First-principles data

Crystal	Symmetry	Case	Functional	Result
rhombohedral KNbO3	R3m	-	GW (G0W0 from PBEsol)	computed VBM–CBM gap 4.15 eV
SrLi4CTe	R3m	-	PET-MAD-S 1.6 (machine-learned potential)	volume per atom 18.1 Å^3/atom
CdPdPtSb	P3m1	-	DFT-PBE	ρ_calc 10.70 g/cm³; mean distance to the closest neighbouring atom 2.745 Å; unit cell dimension a 4.146 Å; c 5.583 Å; average Cd-site bond length (6 nearest neighbors) 2.783 Å
Ag2CuPb	P-6m2	at 4 GPa	r2SCAN+rVV10	density of states N(E) averaged over approximately EF ± 0.2 eV 0.323 states/eV per atom